Mg2SnGeO6 in R3 / HSE06 (remark: doubtful: it includes the strain energy of another functional's geometry) / ΔH_mix relative to MgGeO3 (R-3) and MgSnO3 (R-3) 12.53 meV atom⁻¹